According to HSE06-D3(BJ)//r²SCAN+rVV10 with a CCSD(T) cluster correction, the reaction O-SiH(NMe2)2* + H2O → O-Si(NMe2)2(OH)* + H2 (co-reactant's ligand exchange; following O-H* + SiH(NMe2)3 → O-SiH(NMe2)2* + HNMe2; the grafted Si is bonded to one O of the surface) on α-cristobalite SiO2(101) with a single-silanol surface concentration of 4.9 × 10¹⁴ cm⁻² (lateral cell size 1.63 nm²) (remark: not checked against measurements; includes a rearrangement after desorption) has a desorption energy of the gaseous byproduct of -0.40 eV.
According to HSE06-D3(BJ)//r²SCAN+rVV10, the reaction O-Ta(NtBu)(NEt2)2* + H2O → O-Ta(NtBu)(NEt2)(OH)* + HNEt2 (co-reactant's ligand exchange; following O-H* + Ta(NtBu)(NEt2)3 → O-Ta(NtBu)(NEt2)2* + HNEt2; the grafted Ta is bonded to one O and two OH of the surface) on hydroxylated α-Al2O3(0001), with 15.3 bridging OH per nm² (1.37 nm² cell) (remark: not checked against measurements; includes a rearrangement after desorption) has a desorption energy of the gaseous byproduct of -0.30 eV.